Computed values

We ran TASK on r²SCAN geometries on ZnSe (F-43m) with P on 6.25% of the Se sites (1.4×10²¹ cm⁻³) (periodic array of neutral dopants, at the undoped r2SCAN lattice, no spin-orbit coupling) (remark: not checked against measurements; the mass is rough, as the band is strongly mixed) and found that its carrier group velocity at the Fermi surface divided by that of the pristine host band, corrected for the array's zone folding is 1.02. We ran HSE06 on r²SCAN geometries on heavily doped ZnSe (F-43m) with 3.12% substitution of Zn by Li ([Li] = 6.9×10²⁰ cm⁻³) (neutral dopants arranged periodically, fixed undoped r2SCAN cell, without spin-orbit interaction) (remark: not checked against measurements) and found that its carrier group velocity at the Fermi surface divided by that of the pristine host band, corrected for the array's zone folding is 0.98, its unfolded-band spectral weight at k_F is 97 %, its Li band character at E_F is 0.5 % and its site-projected band weight at the Fermi surface (replaced atom, before doping) is 0.6 %. We ran HSE06 on r²SCAN geometries on cubic SrTiO₃ (Pm-3m) doped with Si on 6.25% of the Ti sites (1.0×10²¹ cm⁻³) (neutral dopants arranged periodically, fixed undoped r2SCAN cell, without spin-orbit interaction) (remark: not checked against measurements) and found that its conduction band velocity normalized to the undoped band's at the level one electron per dopant would reach (corrected for the dopant array's band folding) is 0.97, its conduction-band spectral weight after unfolding, at the energy one electron per impurity atom would reach is 84 %, its projection of the conduction band onto Si atoms at the Fermi energy for one electron per dopant atom is 0.1 % and its replaced-atom character of the undoped conduction band at the energy corresponding to a filling of one electron per dopant is 6.1 %. When heavily doped InP (F-43m) with 3.12% substitution of In by Y ([Y] = 6.1×10²⁰ cm⁻³) (ordered doping with neutral centers, lattice parameters constrained to undoped r2SCAN+rVV10 values, excluding spin-orbit coupling) is calculated with TASK on r²SCAN geometries (remark: not checked against measurements), the conduction band velocity normalized to the undoped band's at the level one electron per dopant would reach (corrected for the dopant array's band folding) is 0.99, the conduction-band spectral weight after unfolding, at the energy one electron per impurity atom would reach is 92 %, the projection of the conduction band onto Y atoms at the Fermi energy for one electron per dopant atom is 2.1 % and the replaced-atom character of the undoped conduction band at the energy corresponding to a filling of one electron per dopant is 1.7 %.